Relaxed structures from a DFT study of V on Si's site at the Si core of the 90° Shockley partial in SiC (F-43m)

They can include metastable forms and reference structures, such as a clean host or a free molecule. Learned potentials proposed many of the starting structures, and made any amorphous part.

The defect in the dipole's cell (C288Si287V, net moment 1 μB), relaxed in r2SCAN:
576
Lattice="15.0888 -15.1411 0.0158 16.9147 15.1411 -0.0209 0 0 12.3218" pbc="T T T"
Si 17.458 -12.287 0.011
C 12.054 -10.412 0.012
Si 13.836 -9.776 0.01
C 8.442 -7.877 0.019
C 13.823 -7.881 0.008
Si 15.609 -7.254 0.006
Si 10.239 -7.234 0.008
C 15.646 -5.363 0.005
C 20.928 -5.383 0.005
Si 22.7 -4.788 0.021
Si 6.597 -4.691 0.014
Si 12.091 -4.707 0.004
Si 17.434 -4.735 0.003
C 22.753 -2.902 0.023
C 27.842 -2.916 0.007
C 6.517 -2.8 0.009
C 17.542 -2.846 0
Si 2.86 -2.198 0.009
Si 14.043 -2.194 0
C 2.61 -0.31 0.032
C 14.306 -0.311 -0.001
Si 0.806 0.321 0.004
Si 6.048 0.358 0.017
C 16.284 2.213 -0.004
C 27.267 2.16 0.006
Si 18.085 2.843 -0.006
Si 29.043 2.832 -0.006
Si 12.83 2.901 -0.002
C 18.156 4.734 0
C 23.55 4.684 0.029
C 12.869 4.766 0.004
Si 25.352 5.335 0.006
Si 14.631 5.379 0.002
Si 19.951 5.355 0.005
C 9.339 7.242 -0.005
C 14.635 7.255 0.005
C 19.965 7.253 0.003
Si 11.103 7.852 0.018
Si 16.398 7.888 0
Si 21.754 7.889 0.009
C 11.079 9.714 0.046
C 16.358 9.774 -0.004
C 21.727 9.79 -0.001
Si 12.824 10.355 0.005
Si 18.121 10.408 -0.007
C 18.018 12.297 -0.017
Si 14.466 12.908 -0.017
Si 10.931 0.502 0.132
Si 23.546 2.758 0.066
Si 24.522 -2.324 0.17
C 25.056 -0.5 0.606
Si 8.832 0.517 1.153
C 26.589 -0.493 1.316
C 9.444 -2.701 1.405
C 13.051 -12.934 1.547
C 14.738 -10.405 1.549
C 20.032 -10.372 1.53
Si 16.506 -9.772 1.547
C 11.13 -7.882 1.549
C 16.491 -7.885 1.545
C 21.776 -7.885 1.537
Si 12.93 -7.25 1.549
Si 18.262 -7.253 1.543
Si 23.546 -7.295 1.549
C 18.293 -5.371 1.543
C 12.967 -5.348 1.549
Si 20.068 -4.755 1.545
Si 14.774 -4.727 1.546
Si 9.363 -4.647 1.525
C 20.151 -2.871 1.539
C 3.796 -2.82 1.549
C 14.884 -2.834 1.547
Si 16.701 -2.204 1.539
Si 11.355 -2.137 1.526
C 22.174 -0.382 1.489
C 16.943 -0.318 1.525
Si 18.767 0.311 1.498
Si 30.171 0.313 1.512
C 3.26 2.226 1.533
C 13.658 2.225 1.539
C 18.965 2.199 1.528
C 8.456 2.325 1.457
Si 20.798 2.804 1.533
Si 4.984 2.898 1.516
Si 15.433 2.852 1.539
Si 10.209 2.953 1.521
C 15.498 4.739 1.541
C 20.848 4.709 1.543
C 26.244 4.669 1.54
C 10.222 4.799 1.535
Si 6.697 5.399 1.506
Si 11.992 5.384 1.543
Si 17.277 5.368 1.54
C 17.288 7.258 1.541
Si 13.747 7.874 1.546
Si 19.067 7.888 1.541
C 13.71 9.75 1.548
C 19.031 9.783 1.536
Si 15.458 10.395 1.536
Si 20.809 10.425 1.537
C 15.364 12.281 1.524
Si 17.101 12.93 1.524
C 16.883 14.821 1.519
Si 14.813 -12.295 1.551
Si 11.131 -9.801 1.553
Si 7.543 -7.227 1.562
C 23.541 -5.447 1.558
C 7.545 -5.292 1.553
Si 25.29 -4.839 1.625
Si 21.926 -2.273 1.553
Si 26.963 -2.329 1.555
Si 5.576 -2.16 1.572
C 5.33 -0.267 1.611
C 11.781 -0.288 1.583
Si 3.476 0.339 1.564
Si 13.52 0.335 1.555
Si 26.269 2.73 1.553
Si 22.655 5.33 1.568
C 11.988 7.245 1.555
C 22.666 7.253 1.551
C 25.262 -2.996 1.715
C 24.385 2.109 1.657
Si 23.921 0.233 1.869
C 9.18 -0.218 2.875
V 8.523 -2.076 3.021
C 29.275 -0.335 3.011
Si 21.344 0.268 3.019
Si 27.4 0.266 2.964
Si 7.583 2.941 3.008
C 7.581 4.796 3.04
C 15.714 -12.927 3.089
Si 17.464 -12.288 3.092
C 12.05 -10.42 3.09
C 17.395 -10.404 3.086
Si 13.834 -9.781 3.088
Si 19.15 -9.764 3.08
C 8.442 -7.881 3.098
C 13.823 -7.885 3.087
C 19.132 -7.891 3.082
Si 15.608 -7.256 3.085
Si 20.895 -7.277 3.079
Si 10.236 -7.228 3.086
C 15.647 -5.366 3.084
C 20.904 -5.419 3.084
C 10.259 -5.298 3.075
Si 22.669 -4.848 3.091
Si 6.622 -4.652 3.099
Si 12.083 -4.698 3.088
Si 17.433 -4.736 3.083
C 22.676 -3.021 3.089
C 27.845 -2.903 3.102
C 12.171 -2.799 3.095
C 17.538 -2.848 3.08
C 6.522 -2.729 3.105
Si 2.852 -2.203 3.091
Si 14.032 -2.188 3.09
Si 19.329 -2.224 3.077
C 2.618 -0.31 3.088
C 14.308 -0.305 3.111
C 19.551 -0.336 3.056
Si 0.819 0.322 3.071
Si 16.113 0.324 3.085
Si 10.916 0.382 3.086
C 16.291 2.212 3.077
C 21.661 2.156 3.097
C 27.243 2.165 3.065
C 5.829 2.339 3.066
C 11.04 2.262 3.057
Si 18.091 2.84 3.073
Si 29.032 2.821 3.061
Si 12.807 2.868 3.075
C 12.854 4.744 3.082
C 18.159 4.733 3.078
C 23.547 4.682 3.13
Si 25.352 5.331 3.088
Si 9.343 5.398 3.071
Si 14.623 5.367 3.082
Si 19.955 5.354 3.083
C 14.629 7.247 3.085
C 9.337 7.251 3.081
C 19.97 7.257 3.081
Si 11.106 7.847 3.101
Si 16.394 7.883 3.081
Si 21.761 7.896 3.087
C 11.088 9.699 3.129
C 16.354 9.77 3.077
C 21.74 9.807 3.079
Si 12.824 10.358 3.094
Si 18.116 10.404 3.075
C 18.013 12.293 3.066
Si 14.46 12.917 3.056
Si 6.019 0.483 3.21
Si 23.534 2.758 3.186
Si 24.356 -2.349 3.267
C 23.845 -0.514 3.732
Si 8.124 0.489 4.239
C 22.307 -0.503 4.405
C 26.732 -0.38 4.548
C 8.445 2.31 4.54
C 13.037 -12.937 4.623
Si 14.807 -12.3 4.628
C 14.734 -10.409 4.629
C 20.031 -10.369 4.627
Si 11.149 -9.779 4.631
Si 16.503 -9.775 4.627
C 11.14 -7.871 4.625
C 16.488 -7.888 4.626
C 21.778 -7.884 4.619
Si 18.259 -7.257 4.622
Si 23.546 -7.286 4.636
Si 7.542 -7.231 4.64
Si 12.935 -7.246 4.626
C 18.288 -5.378 4.623
C 23.543 -5.431 4.644
C 7.545 -5.302 4.635
C 12.972 -5.349 4.623
Si 20.061 -4.769 4.622
Si 9.366 -4.663 4.627
Si 14.777 -4.729 4.624
C 20.137 -2.895 4.62
C 3.773 -2.839 4.637
C 14.89 -2.84 4.624
Si 21.908 -2.33 4.611
Si 26.957 -2.272 4.632
Si 5.534 -2.163 4.633
Si 16.703 -2.205 4.621
Si 11.303 -2.143 4.649
C 16.946 -0.319 4.621
Si 3.417 0.332 4.645
Si 13.451 0.344 4.649
Si 18.747 0.314 4.603
Si 30.15 0.31 4.571
C 3.254 2.226 4.621
C 13.645 2.225 4.62
C 18.953 2.204 4.617
Si 15.43 2.848 4.617
Si 20.778 2.819 4.622
Si 26.339 2.808 4.638
Si 4.981 2.903 4.617
Si 10.202 2.902 4.594
C 15.495 4.736 4.621
C 20.84 4.719 4.628
C 26.279 4.713 4.623
C 10.216 4.767 4.607
Si 6.699 5.396 4.59
Si 11.985 5.371 4.625
Si 17.276 5.364 4.619
C 11.985 7.236 4.638
C 17.286 7.254 4.62
C 22.662 7.257 4.632
Si 13.746 7.867 4.627
Si 19.065 7.883 4.621
C 13.712 9.742 4.628
C 19.026 9.775 4.616
Si 15.457 10.396 4.616
Si 20.801 10.415 4.618
C 15.363 12.286 4.603
Si 17.102 12.931 4.604
C 16.885 14.824 4.585
Si 25.299 -4.827 4.683
C 25.276 -2.975 4.74
C 9.428 -2.743 4.665
C 5.163 -0.29 4.678
C 11.594 -0.26 4.694
C 24.558 2.142 4.742
Si 22.648 5.34 4.65
Si 24.988 0.259 4.954
C 7.827 -0.283 5.962
Si 21.517 0.259 6.049
Si 8.309 -2.136 6.104
C 19.638 -0.339 6.103
C 29.358 -0.339 6.127
Si 27.565 0.264 6.082
C 21.693 2.157 6.138
C 5.875 2.251 6.142
Si 7.59 2.927 6.096
C 7.58 4.784 6.123
Si 9.344 5.385 6.146
Si 14.466 12.908 6.144
C 15.708 -12.927 6.17
Si 17.458 -12.287 6.171
C 12.054 -10.413 6.172
C 17.394 -10.399 6.167
Si 13.836 -9.777 6.171
Si 19.148 -9.747 6.16
C 8.442 -7.881 6.18
C 13.823 -7.881 6.168
C 19.137 -7.873 6.162
Si 15.608 -7.254 6.167
Si 20.906 -7.258 6.16
Si 10.241 -7.241 6.168
C 15.646 -5.364 6.166
C 20.927 -5.384 6.165
C 10.272 -5.333 6.157
Si 22.7 -4.789 6.182
Si 6.596 -4.695 6.174
Si 12.09 -4.712 6.163
Si 17.434 -4.735 6.163
C 22.753 -2.903 6.184
C 27.841 -2.917 6.169
C 6.513 -2.805 6.17
C 12.201 -2.819 6.161
C 17.542 -2.846 6.161
Si 2.857 -2.199 6.179
Si 14.039 -2.196 6.164
Si 19.34 -2.222 6.153
C 2.612 -0.31 6.193
C 14.303 -0.313 6.166
Si 0.807 0.321 6.165
Si 16.101 0.323 6.153
Si 6.05 0.356 6.175
C 16.283 2.212 6.159
C 27.267 2.159 6.167
C 11.075 2.348 6.151
Si 18.084 2.842 6.156
Si 23.545 2.757 6.227
Si 29.043 2.831 6.155
Si 12.829 2.9 6.159
C 18.155 4.733 6.162
C 23.55 4.683 6.191
C 12.868 4.765 6.165
Si 25.351 5.332 6.167
Si 14.63 5.378 6.163
Si 19.951 5.354 6.166
C 9.339 7.24 6.157
C 14.634 7.255 6.167
C 19.964 7.252 6.164
Si 11.103 7.851 6.18
Si 16.398 7.887 6.161
Si 21.753 7.887 6.169
C 11.079 9.714 6.208
C 16.357 9.774 6.158
C 21.725 9.788 6.159
Si 12.824 10.355 6.166
Si 18.12 10.408 6.156
C 18.017 12.297 6.151
Si 24.522 -2.324 6.331
Si 10.921 0.503 6.296
C 25.056 -0.5 6.767
Si 8.818 0.505 7.324
C 26.589 -0.493 7.477
C 9.407 -2.734 7.616
C 8.452 2.318 7.623
C 13.051 -12.934 7.708
Si 14.813 -12.295 7.711
C 14.738 -10.405 7.71
C 20.031 -10.37 7.689
Si 11.131 -9.802 7.715
Si 16.506 -9.772 7.708
C 11.13 -7.886 7.711
C 16.491 -7.885 7.706
C 21.776 -7.886 7.696
Si 12.929 -7.252 7.71
Si 18.262 -7.253 7.704
Si 23.546 -7.295 7.709
Si 7.543 -7.229 7.722
C 12.966 -5.35 7.709
C 18.293 -5.371 7.704
C 23.541 -5.448 7.719
C 7.547 -5.296 7.711
Si 20.068 -4.755 7.705
Si 9.365 -4.661 7.673
Si 14.773 -4.729 7.707
C 20.152 -2.871 7.7
C 3.816 -2.814 7.719
C 14.883 -2.836 7.709
Si 21.926 -2.274 7.714
Si 26.962 -2.329 7.716
Si 16.701 -2.205 7.7
Si 5.602 -2.146 7.731
Si 11.339 -2.15 7.687
C 22.174 -0.383 7.65
C 11.761 -0.298 7.749
C 16.943 -0.319 7.687
Si 3.478 0.342 7.724
Si 13.505 0.329 7.719
Si 18.766 0.31 7.659
Si 30.171 0.313 7.673
C 3.26 2.227 7.693
C 13.651 2.22 7.701
C 18.965 2.199 7.689
Si 26.269 2.729 7.714
Si 20.798 2.805 7.695
Si 4.983 2.901 7.675
Si 10.203 2.947 7.683
Si 15.429 2.85 7.701
C 15.496 4.737 7.703
C 20.848 4.71 7.704
C 26.244 4.668 7.702
C 10.22 4.795 7.697
Si 22.655 5.33 7.729
Si 6.697 5.398 7.665
Si 11.99 5.381 7.704
Si 17.276 5.368 7.702
C 11.987 7.243 7.717
C 17.289 7.259 7.702
C 22.666 7.253 7.712
Si 13.746 7.873 7.708
Si 19.069 7.891 7.702
C 13.71 9.749 7.71
C 19.036 9.787 7.698
Si 15.458 10.395 7.698
Si 20.816 10.431 7.698
C 15.363 12.281 7.687
Si 17.101 12.93 7.687
C 16.883 14.822 7.68
Si 25.29 -4.839 7.786
C 5.334 -0.259 7.773
C 24.385 2.108 7.818
C 25.261 -2.996 7.875
Si 23.921 0.233 8.03
C 9.094 -0.275 9.053
Si 27.4 0.266 9.125
C 17.395 -10.403 9.247
Si 13.834 -9.781 9.249
Si 19.15 -9.763 9.24
C 13.823 -7.885 9.249
C 19.132 -7.891 9.242
Si 15.608 -7.256 9.246
Si 20.895 -7.276 9.239
Si 10.236 -7.228 9.248
C 15.647 -5.366 9.245
C 20.904 -5.419 9.244
C 10.256 -5.3 9.236
Si 12.081 -4.702 9.249
Si 17.433 -4.737 9.243
C 22.676 -3.021 9.25
C 17.539 -2.849 9.24
Si 19.329 -2.225 9.237
Si 8.598 -2.101 9.182
C 2.62 -0.307 9.248
C 19.551 -0.336 9.217
C 29.275 -0.335 9.172
Si 0.819 0.323 9.232
Si 10.868 0.348 9.25
Si 16.111 0.323 9.246
Si 21.344 0.268 9.18
C 11.018 2.238 9.218
C 16.289 2.212 9.238
C 27.243 2.165 9.227
C 5.823 2.35 9.227
Si 18.09 2.841 9.234
Si 29.032 2.821 9.223
Si 7.579 2.947 9.171
Si 12.793 2.855 9.235
C 12.847 4.736 9.243
C 18.161 4.735 9.239
C 7.58 4.8 9.2
Si 25.352 5.33 9.249
Si 9.343 5.399 9.232
Si 14.619 5.363 9.242
Si 19.958 5.358 9.244
C 14.628 7.244 9.246
C 9.337 7.251 9.242
C 19.976 7.265 9.242
Si 16.394 7.882 9.242
Si 21.77 7.906 9.247
C 16.356 9.77 9.238
C 21.759 9.83 9.239
Si 18.12 10.406 9.236
C 18.019 12.296 9.227
Si 14.459 12.917 9.218
C 15.714 -12.926 9.25
Si 17.464 -12.287 9.253
C 12.05 -10.42 9.252
C 8.441 -7.881 9.259
Si 22.669 -4.847 9.252
Si 6.649 -4.636 9.257
C 27.844 -2.903 9.263
C 12.166 -2.804 9.256
C 6.641 -2.668 9.255
Si 2.86 -2.199 9.251
Si 14.028 -2.19 9.251
C 14.303 -0.307 9.271
C 21.661 2.157 9.257
Si 23.534 2.758 9.347
C 23.547 4.683 9.291
Si 11.106 7.847 9.262
C 11.088 9.699 9.29
Si 12.823 10.358 9.255
Si 24.356 -2.349 9.428
Si 6.012 0.499 9.375
C 23.846 -0.514 9.893
Si 8.106 0.514 10.407
C 22.307 -0.503 10.566
C 26.732 -0.38 10.709
Si 30.15 0.31 10.732
C 8.44 2.323 10.706
C 16.885 14.824 10.745
C 13.037 -12.937 10.784
Si 14.808 -12.3 10.789
C 14.734 -10.409 10.79
C 20.03 -10.366 10.79
Si 11.149 -9.778 10.793
Si 16.504 -9.775 10.788
C 11.139 -7.868 10.788
C 16.489 -7.888 10.787
C 21.777 -7.881 10.78
Si 18.259 -7.257 10.783
Si 23.546 -7.284 10.797
Si 7.543 -7.229 10.8
Si 12.935 -7.245 10.788
C 18.288 -5.378 10.784
C 23.543 -5.43 10.805
C 7.547 -5.298 10.797
C 12.971 -5.349 10.785
Si 20.061 -4.769 10.783
Si 25.299 -4.827 10.844
Si 9.361 -4.658 10.787
Si 14.777 -4.729 10.785
C 20.138 -2.895 10.781
C 3.8 -2.832 10.786
C 14.891 -2.84 10.783
C 9.4 -2.731 10.774
Si 21.908 -2.33 10.772
Si 26.957 -2.272 10.793
Si 11.299 -2.151 10.811
Si 16.704 -2.205 10.78
Si 5.568 -2.146 10.791
C 5.161 -0.283 10.842
C 16.946 -0.319 10.78
Si 3.416 0.334 10.808
Si 13.445 0.341 10.806
Si 18.748 0.314 10.763
C 3.253 2.228 10.783
C 13.641 2.223 10.78
C 18.953 2.205 10.777
Si 15.427 2.847 10.777
Si 20.779 2.82 10.782
Si 26.339 2.809 10.799
Si 4.979 2.907 10.78
Si 10.197 2.902 10.756
C 15.495 4.735 10.781
C 20.841 4.72 10.788
C 26.279 4.714 10.785
C 10.216 4.768 10.768
Si 22.648 5.342 10.811
Si 6.698 5.399 10.752
Si 11.984 5.371 10.785
Si 17.276 5.365 10.78
C 11.986 7.236 10.798
C 17.288 7.256 10.781
C 22.663 7.261 10.793
Si 13.746 7.867 10.787
Si 19.068 7.886 10.782
C 13.713 9.741 10.788
C 19.033 9.78 10.776
Si 15.458 10.396 10.777
Si 20.811 10.422 10.777
C 15.363 12.286 10.763
Si 17.102 12.931 10.763
C 25.276 -2.975 10.901
C 11.583 -0.267 10.851
C 24.558 2.143 10.902
Si 24.988 0.259 11.115
C 7.827 -0.274 12.121
Si 8.312 -2.124 12.241
Si 21.517 0.259 12.209
Si 27.565 0.265 12.243
C 15.707 -12.927 12.332
C 17.395 -10.399 12.329
Si 19.148 -9.746 12.323
C 19.137 -7.872 12.324
Si 20.906 -7.257 12.322
C 10.268 -5.316 12.319
C 12.206 -2.816 12.319
Si 19.34 -2.222 12.313
C 19.639 -0.339 12.263
C 29.358 -0.338 12.287
Si 16.103 0.324 12.311
C 21.693 2.158 12.299
C 5.875 2.254 12.305
C 11.077 2.348 12.31
Si 7.589 2.936 12.258
C 7.579 4.79 12.285
Si 9.344 5.388 12.306
